formula	space group	system	functional	remark	result	experiment
La$_4$BiSb$_2$Te	P-1	-	PET-OMat-S (machine-learned potential)	-	bulk modulus B$_0$ 50 GPa	-
Fe$_6$Co$_3$Pt$_4$Ni$_3$	Cmmm	-	SOGGA11	-	density of states within about 0.4 eV of the Fermi energy 1.004 states/eV per atom; spin polarization near the Fermi level -40.77 %; maximum atom-resolved spin moment 2.789 Bohr magnetons	-
ordered LaFeSi$_{1.25}$Ge$_{0.75}$	Cm	-	r²SCAN	-	Si–neighbour distance averaged over the 3 closest atoms 2.403 Å; Ge–neighbour distance averaged over the 3 closest atoms 2.497 Å	-
Ag8Al	I4/mmm	(100) surface, 17.1 Å film	EAM (force field)	-	surface energy per unit area 1.09 J/m^2	-
Sc$_2$SbBi	R-3m	neutral antisite Bi on the Sb sublattice, relative to the pure elements, supercell of 28 atoms	PET-OMAD-S (machine-learned potential)	-	energy of formation 0.51 eV	-
RhPt$_4$ (10-11)	R-3m	7.1 Å thick	r²SCAN	-	⟨d$_{NN}$⟩ 2.668 Å; z$_{max}$ − z$_{min}$ of the slab's atomic positions 6.273 Å; minimum atomic pair distance r$_{min}$ 2.635 Å	-
Ca$_5$Zn$_2$Sb	Fmmm	neutral vacancy on the Ca sublattice (14-fold site), 32 atoms per supercell	r²SCAN	-	density of states within about 0.4 eV of the Fermi energy 0.799 states/eV per atom	-
Ag$_8$Al$_3$	C2/m	-	EAM (force field)	-	bulk modulus B$_0$ 99 GPa	-
Sr4SSe3	P2/c	(110) surface, 11.0 Å film	r²SCAN	-	EA 1.95 eV	-
TiMnPtAl	F-43m	(110) surface, 6.3 Å film	GGA-PBEsol	-	surface energy per unit area 2.24 J/m^2	-
AuSn$_4$	-	thin film exposing the (001) face, ≈10 Å thick, Sn → Sb substitution at the outermost Sn sites	optB86b-vdW	-	work function Φ 4.37 eV	-
InGaSbAlAs$_4$	I-4	-	r²SCAN	-	mean atomic volume 26.9 Å^3/atom	-
MgZn6O7	R3m	neutral Zn vacancy (site 5 of 6), 42-atom cell, from the pure elements	r²SCAN	-	energy of formation 6.10 eV	-
ordered Cd$_{0.25}$Zn$_{0.75}$O	I-42m	-	HSE	-	heat of formation -1.39 eV atom⁻¹	-
Ga$_6$AlAsSb$_6$	Imm2	neutral native Al interstitial, relative to the pure elements, supercell of 28 atoms	MS-PBEl	doubtful: it includes the strain energy of another functional's geometry	energy of formation 2.23 eV	-
cubic TbPd2Sn(110) surface	Fm-3m	9.5 Å thin film	HSE	doubtful: it includes the strain energy of another functional's geometry	surface energy per unit area 0.94 J/m^2	-
Ti$_3$GaAl$_2$ (1 0 0)	C2/m	12.6 Å thick	r²SCAN	-	surface energy per unit area 2.27 J/m^2	-
MgSc$_2$Au$_4$In (11-20)	R-3m	4.7 Å thick	SOGGA	doubtful: it includes the strain energy of another functional's geometry	surface energy per unit area 1.22 J/m^2	-
RuIr$_3$	I4/mmm	Ir-site Fe (site 2 of 2), 1 out of 24	rVV10	doubtful	net magnetic moment of the simulation cell (spin only) 1.978 Bohr magnetons	-
triclinic CaSi$_2$O$_5$	-	Si-site Sn (site 5 of 5), 1 out of 8	r²SCAN	-	energy of substitution 5.44 eV	-
ScAlGe (1 0 0)	Cmcm	9.8 Å thick	r2SCAN+rVV10	-	theoretical E$_{gap}$ 0.00 eV	-
Ba3Al2GeSi	-	(100) film, about 11 Å thick (on the ordered crystal's own axes)	GGA-PBEsol	-	density of states within about 0.2 eV of the Fermi energy 0.960 states/eV per atom	-
BaCF	C2/m	-	PET-MAD-S 1.6 (machine-learned potential)	without LO-TO splitting	ω$_{max}$(Γ) 1909 1/cm	-
Pd$_4$CoCu$_3$O$_8$	R-3m	-	r²SCAN	-	density of states within about 0.4 eV of the Fermi energy 0.412 states/eV per atom; spin polarization near the Fermi level -22.07 %; maximum atom-resolved spin moment 0.803 Bohr magnetons	-
In$_4$Ga$_2$P$_5$As	Cm	P-site Se (site 2 of 5), 1 out of 15	HSE	-	theoretical largest spacing between adjacent energy levels near the Fermi level 1.251 eV; theoretical ε(lowest unoccupied) − ε(highest occupied) 0.000 eV	-
Ta$_3$Mo$_2$Rh	P4/mmm	Mo-site Fe, 1 out of 8	r²SCAN	-	energy of substitution 0.64 eV	-
HfZr$_5$N$_5$	C2/m	-	r²SCAN	-	minimum atomic pair distance r$_{min}$ 2.224 Å	-
LaGaOSe$_2$	Pca2$_1$	Ga-site Ge, 1 out of 8	DD-r2SCANH	doubtful	theoretical largest spacing between adjacent energy levels near the Fermi level 1.187 eV	-
SrPtH4	Immm	neutral Cu interstitial, 36-atom cell	r²SCAN	doubtful	net magnetic moment of the simulation cell (spin only) 0.175 Bohr magnetons; maximum atom-resolved spin moment 0.013 Bohr magnetons	-
ZnTe (11-20)	P6$_4$22	5.0 Å thick	r²SCAN	-	surface energy per unit area 0.38 J/m^2	ZnTe (F-43m): surface energy 0.56 J/m² ((110) face, fracture energy, fracture experiments)
HfGeSiN4	I212121	neutral Ge vacancy, 28-atom cell	r²SCAN	doubtful: the cell, or its vacuum, may be too small for this result	net magnetic moment of the simulation cell (spin only) 2 Bohr magnetons; maximum atom-resolved spin moment 0.503 Bohr magnetons	-
Ca$_2$Zn$_3$Al	P6$_3$/mmc	-	HSEsol	-	density of states within about 0.4 eV of the Fermi energy 0.305 states/eV per atom	-